Calculated properties

[revPBE] strontium carbonate (Pnma, No. 62): theoretical energy band gap = 4.92 eV
[PET-OMAD-S+D3(BJ) (machine-learned potential)] Ga6Te2SSe3 (P321, No. 150): ΔHf = -0.45 eV atom⁻¹
[vdW-DF-C09] GeBi2Te4, two-dimensional structure, under +1% of biaxial strain in its plane (remark: doubtful): ionization energy = 5.35 eV
[PBEsol] Co3NiGeSi3 (R3, No. 146), neutral Ni vacancy, 32-atom cell: average DOS within approximately ±0.4 eV of the Fermi level = 0.365 states/eV per atom
[PBE] Sr2MgB2S6 (C2/m), N substituting for S (3-fold site), 1 in 18: theoretical width of the largest electronic gap close to EF = 0.857 eV, theoretical ε(lowest unoccupied) − ε(highest occupied) = 0.700 eV
[MACE-MPA-0 (machine-learned potential)] Fe2CoNiB2 (Fmm2, No. 42): volume = 8.9 Å³ per atom
[r2SCAN+D3(BJ)-ATM] WSSe (Pm, No. 6), two-dimensional structure, 2 layers (remark: doubtful): electron affinity = 3.83 eV
[HSE06@PBE] Cd3SSeTe (Imm2), (010) surface, 8.8 Å film: ionization energy = 5.91 eV
[PET-OMat-S (machine-learned potential)] Fe2Co2PtNi (Amm2, No. 38): Hill-averaged shear modulus GH = 69.81 GPa, isotropic Young's modulus in the Voigt–Reuss–Hill (VRH) scheme = 183.8 GPa
[HSE03] YN, (001) film, about 7 Å thick, with Gd for the outermost Y: theoretical energy band gap = 0.33 eV
[LDA] Na6SbBi (11-20) surface (P-6m2, No. 187), 5.4 Å film: electron affinity = 2.75 eV
[HSE03] zinc-blende GaAs (F-43m): theoretical energy band gap = 1.23 eV [measured: band gap 1.4 eV (300 K)]